First-principles data

m-Hf₀.₅Zr₀.₅O₂ (001) slab in vacuum (P21/c, 6 cation layers), Hf and Zr in alternate planes, 2×1 cell, bare, doped with 1 La for Hf and 1 F for O per 53 Å² cell, dopants in the second cation layer at the face with the lower vacuum level before doping; LDA on r2SCAN+rVV10 geometries (remark: not checked against measurements); lanthanum dissolution energy (hexagonal La₂O₃ + HF in, monoclinic HfO₂ + H₂O out) -1.146 eV per La; ΔE_vac(doped) − ΔE_vac(undoped), both taken as the originally higher-E_vac face minus the originally lower one -0.53 eV
amorphous oxide with a metal composition of In:Ga:Zn = 1:2:1, O atom (bonded to 1 In and 2 Ga at 1.86 to 2.18 Å), defect-free, quenched sample 5; r2SCAN with semicore states (remark: such values missed their lab check; a learned potential made the glass); nuclear quadrupole coupling constant C_Q of ¹⁷O 5.57 MHz
amorphous oxide with a metal composition of In:Ga:Zn = 2:3:1, Ga atom (bonded to 5 O; 3.67 Å from the defect) at an O vacancy (charge +2; the missing O was bonded to 1 In, 2 Ga and 1 Zn; nearest metals Zn at 2.2 Å, Ga at 2.3 Å, Ga at 2.3 Å, In at 2.5 Å and Ga at 3.3 Å); DFT-r2SCAN (remark: not checked against measurements; a learned potential made the glass; includes a lasting rearrangement of the glass; without the cell's charged background, about 0.2 eV higher per unit of positive charge; with the core hole its sign may differ); initial-state ΔBE(Ga 1s) vs. the Ga mean in the defect-free film -0.07 eV; Ga 1s binding energy shift in the initial-state approximation, relative to the same atom without the defect 0.25 eV
the intermediate in the aqueous cleavage of the Si-O bond of Si(OH)3-OH by water, 2 further explicit waters, in pure water, associative path; at this point: adduct; ωB97M-V/SMD//B3LYP-D4; Si-O Wiberg bond order (bond to the leaving group) 0.58; IAO partial charge of the central Si 1.88 e; IAO-derived partial atomic charge on the O being displaced -0.83 e